NbWNi6(001) in Pmm2, orthorhombic; r2SCAN; adsorption energy of whole H2S in r2SCAN -0.97 eV
SmPd2Ga(101) in Pnma, orthorhombic; r2SCAN; adsorption energy of whole H2S in r2SCAN -0.81 eV